Mo((CH3)3CN)(N(CH3)2)2 adsorbed on Mo(321) by RPBE//rev-vdW-DF2 (remark: the same calculation in rev-vdW-DF2 missed its lab check) → formation energy (against Mo(s), CH4(g), NH3(g) and H2(g)) 7.54 eV
atomic Al adsorbed on Al/Sc-terminated Al3Sc(111) by rev-vdW-DF2 (remark: this method missed its lab check) → formation energy (against Al(s)) 0.05 eV
NiF/NiSi(111) with mixed Ni/Si termination by optB88-vdW//rev-vdW-DF2 (remark: the same calculation in rev-vdW-DF2 missed its lab check; a bond is so stretched that an adsorbate may be little more than its pieces; some starts fell apart, so it may be short-lived) → formation energy (against Ni(s), HF(g) and H2(g)) -1.34 eV
Cl interstitial in amorphous InGaZnO4 (cooling rate 3 K/ps), where at net charge -1 it sits as a chloride ion forming a 2.56 Å Cl–Zn bond plus 2.62 Å and 3.00 Å Cl–In bonds, electron chemical potential at the CBM, referred to (1/2)Cl2 by DD-PBE0 (remark: a learned potential made the glass; not checked against measurements; one site in one model) → formation energy (charge -1) -0.94 eV
SiClF2 on a C54 TiSi2(131) surface terminated by both Si and Ti atoms (indexed with a < b < c) by optB88-vdW//rev-vdW-DF2 (remark: the same calculation in rev-vdW-DF2 missed its lab check) → formation energy (against HF(g), SiH4(g), HCl(g) and H2(g)) -5.17 eV
CCH2CH2C/Ir(211) by RPBE//rev-vdW-DF2 (remark: the same calculation in rev-vdW-DF2 missed its lab check) → formation energy (against CH4(g) and H2(g)) 4.02 eV
H adatom on Rh(111) already carrying 4.0 CHC species/nm², surface cell area 1.01 nm² by RPBE//rev-vdW-DF2 (remark: the same calculation in rev-vdW-DF2 missed its lab check on clean surfaces; the surface itself rearranges) → formation energy (against H2(g)) -0.41 eV, change in adsorption energy from the clean surface (positive if weaker) -0.04 eV
H_i near the m-HfO2(001)/a-SiO2 interface, 1.6 Å into the amorphous SiO2 from interface 1, bonded to 1 O at charge +1, bonded to 1 Si at charge -1, Fermi level at the VBM of monoclinic HfO2, against H2 molecules by DFT-r2SCAN (remark: one site in one model; includes a wider rearrangement of the stack; the H stays a proton, with its electrons on the stack's own atoms; not checked against measurements) → formation energy (charge 0) 1.41 eV
Ta((CH3)3CNH)N adsorbed on N-terminated ε-TaN(10-11) by rev-vdW-DF2 (remark: this method missed its lab check) → formation energy (against Ta(s), CH4(g), NH3(g) and H2(g)) 0.11 eV
adsorbed CNH on Si-terminated tetragonal MoSi2(112) by r²SCAN+rVV10//rev-vdW-DF2 (remark: the same calculation in rev-vdW-DF2 missed its lab check) → formation energy (against CH4(g), NH3(g) and H2(g)) 2.14 eV
peroxide defect (q = +2) formed by hole self-trapping in amorphous In-Ga oxide with In:Ga = 3:1, within a few angstroms of one oxygen site at the valence band top, originally bonded to gallium at 1.82 Å and indium at 2.06 and 2.10 Å, Fermi level at the conduction band bottom, relative to the film without the defect by DD-PBE0 (remark: a learned potential made the glass; not checked against measurements, and a related check on crystals missed; one site in one model) → formation energy (charge +2) 2.59 eV
surface-bound COH on (001)-oriented, Mo/N-terminated beta-phase Mo2N by r²SCAN+rVV10//rev-vdW-DF2 (remark: the same calculation in rev-vdW-DF2 missed its lab check) → formation energy (against CH4(g), H2O(g) and H2(g)) 1.14 eV
O vacancy with two H inside, in amorphous InGaO (cation ratio In:Ga = 1:5), averaged over sites, Fermi level at EC, chemical potentials from ½O2 and ½H2 by DFT-HSE06 (remark: a learned potential made the glass; not checked against measurements) → formation energy (charge +2) 4.04 eV, formation energy (charge 0) 4.10 eV
Ir(cyclo[CCHCHCHCH])(CO)2 adsorbed on Al/Ir-terminated IrAl(110) by rev-vdW-DF2 (remark: this method missed its lab check) → formation energy (against Ir(s), CH4(g), H2O(g) and H2(g)) 7.82 eV
a Ga vacancy near the interface of Al2O3 on GaN(0001), 1.6 Å into the GaN from interface 2, the N face, (000-1), of GaN against Al2O3, at a site bonded to 4 N, Fermi level at the VBM of GaN, against α-Ga by HISS (remark: one site in one model; a hybrid's energy for a metal is a doubtful reference; not checked against measurements) → formation energy (charge 0) 7.49 eV, formation energy (charge -1) 9.26 eV, formation energy (charge -2) 11.70 eV
Ti(N(CH3)2)2 adsorbed on Si-terminated TiSi(210) (axes b < c < a) by rev-vdW-DF2 (remark: this method missed its lab check) → formation energy (against Ti(s), CH4(g), NH3(g) and H2(g)) 1.30 eV